{"compound": "substitutional Ga on the Si site at the C49-TiSi₂(131)/Si(111) interface", "system": "1.3×10¹⁴ per cm²", "method": "HSE", "remark": "an idealized interface; the same calculation in r2SCAN failed its lab check", "electron barrier [eV]": 0.86, "hole barrier [eV]": 0.29}
{"compound": "nickel disilicide (110) (Fm3̄m)/alumina(100) (C2/m)", "method": "r2SCAN+rVV10 with HSE06 band edges", "remark": "this method failed a lab check: a barrier's change between two metals on one substrate", "electron barrier [eV]": 3.43, "hole barrier [eV]": 3.21}
{"compound": "gallium nitride (0001)/titanium silicon carbide interface", "method": "r2SCAN with HSE06 band edges", "remark": "this method failed its lab check", "electron barrier [eV]": 2.09, "hole barrier [eV]": 1.06, "experiment": "Ti3SiC2 on GaN: Schottky barrier for holes 0.7 eV (p-type; sputtered Ti-Si-C film annealed at 1073 K to form Ti3SiC2, current-voltage)"}
{"compound": "Tm on AlGaAs2(001)", "method": "r2SCAN with HSE06 band edges", "remark": "this method failed a lab check: a barrier's change between two contacts on one III–V crystal; this method failed a lab check: a barrier's change between two nitrides or other such compounds on Si or Ge; 4f levels left out", "electron barrier [eV]": 0.36, "hole barrier [eV]": 1.38}
{"compound": "scandium(0001)–monolayer gallium selenide interface", "method": "r2SCAN+rVV10 with HSE06 band edges", "remark": "the sheet didn't stay whole; this method failed a lab check: a barrier's change between two contacts, against spectra", "electron barrier [eV]": 1.545, "hole barrier [eV]": 1.443}
{"compound": "c-BN(001)/ScZn interface", "method": "r2SCAN with HSE06 band edges", "remark": "this method failed its lab check", "electron barrier [eV]": 3.02, "hole barrier [eV]": 2.76}
{"compound": "InAlAs₂(110)/vanadium dihydride interface", "method": "r2SCAN with HSE06 band edges", "remark": "this method failed its lab check", "electron barrier [eV]": 0.37, "hole barrier [eV]": 0.99}
{"compound": "interfacial indium impurity on germanium lattice sites, NiGe(212) on Ge(001)", "system": "1.55×10¹⁴ per cm²", "method": "r²SCAN", "remark": "the Fermi level reaches a band edge; an idealized interface; this method failed its lab check", "electron barrier [eV]": 0.38, "hole barrier [eV]": -0.02}
{"compound": "titanium nitride (100) (Fm3̄m)/indium monoselenide (0001) (P6₃/mmc)", "method": "r2SCAN+rVV10 with HSE06 band edges", "remark": "this method failed a lab check: a barrier's change between two metals on one substrate", "electron barrier [eV]": -0.50, "hole barrier [eV]": 1.62}
{"compound": "H-terminated diamond(110)/hafnium interface", "method": "r2SCAN with HSE06 band edges", "remark": "this method failed its lab check", "electron barrier [eV]": 4.85, "hole barrier [eV]": 0.45}
{"compound": "6H-SiC(0001)/Pd₅B₂ interface", "method": "r2SCAN with HSE06 band edges", "remark": "this method failed its lab check", "electron barrier [eV]": 1.14, "hole barrier [eV]": 1.77}
{"compound": "germanium(111)/trivanadium silicide interface", "method": "r2SCAN with HSE06 band edges", "electron barrier [eV]": 0.57, "hole barrier [eV]": 0.08}
{"compound": "PdCoO₂(0001) (R3̄m)/calcium fluoride (111) (Fm3̄m)", "method": "r2SCAN+rVV10 with HSE06 band edges", "remark": "this method failed a lab check: a barrier's change between two metals on one substrate", "electron barrier [eV]": 3.12, "hole barrier [eV]": 6.37}
{"compound": "gallium antimonide (001)/palladium interface", "method": "r2SCAN with HSE06 band edges", "remark": "this method failed a lab check: a barrier's change between two contacts on one III–V crystal; this method failed a lab check: a barrier's change between two nitrides or other such compounds on Si or Ge", "electron barrier [eV]": 0.52, "hole barrier [eV]": 0.02, "experiment": "Pd on GaSb: Schottky barrier for electrons 0.6 eV (300 K, n-type; average where reported values spread)"}
{"compound": "Pnnm NiSb2(101) on F-43m ScPdSb(100)", "method": "r2SCAN+rVV10 with HSE06 band edges", "remark": "this method failed a lab check: a barrier's change between two metals on one substrate", "electron barrier [eV]": 0.45, "hole barrier [eV]": -0.05}
{"compound": "silicon(001)/YGa interface", "method": "r2SCAN with HSE06 band edges", "remark": "this method failed its lab check", "electron barrier [eV]": 0.18, "hole barrier [eV]": 0.94}
{"compound": "cadmium selenide (0001)/hafnium interface", "method": "r2SCAN with HSE06 band edges", "remark": "this method failed a lab check: a barrier's change between two contacts on one III–V crystal; this method failed a lab check: a barrier's change between two nitrides or other such compounds on Si or Ge", "electron barrier [eV]": -0.23, "hole barrier [eV]": 1.65}
{"compound": "silicon(001)/CaGe interface", "method": "r2SCAN with HSE06 band edges", "electron barrier [eV]": 0.47, "hole barrier [eV]": 0.65}
{"compound": "CuAl(112̄) (C2/m)/silica(100) (I4̄2d)", "method": "r2SCAN+rVV10 with HSE06 band edges", "remark": "this method failed a lab check: a barrier's change between two metals on one substrate", "electron barrier [eV]": 3.06, "hole barrier [eV]": 4.77}
{"compound": "Nb₅N₆(101̄0) (P6₃/mcm)/zinc sulfide (100) (F4̄3m)", "method": "r2SCAN+rVV10 with HSE06 band edges", "remark": "this method failed a lab check: a barrier's change between two metals on one substrate", "electron barrier [eV]": 1.19, "hole barrier [eV]": 2.22}
{"compound": "N-terminated diamond(111)/Er₃Si₅ interface", "method": "r2SCAN with HSE06 band edges", "remark": "this method failed its lab check; 4f levels left out", "electron barrier [eV]": 2.36, "hole barrier [eV]": 2.93}
{"compound": "HfAl3 on 3C-SiC(001)", "method": "r2SCAN with HSE06 band edges", "remark": "this method failed its lab check", "electron barrier [eV]": 0.48, "hole barrier [eV]": 1.74}
{"compound": "Ti₉Se₂(010) (Pbam)/zirconium(IV) nitride (100) (Pnma)", "method": "r2SCAN+rVV10 with HSE06 band edges", "remark": "this method failed a lab check: a barrier's change between two metals on one substrate", "electron barrier [eV]": 0.04, "hole barrier [eV]": 1.92}
{"compound": "diamond(111)/yttrium interface", "method": "r2SCAN with HSE06 band edges", "remark": "this method failed its lab check", "electron barrier [eV]": 3.96, "hole barrier [eV]": 1.34}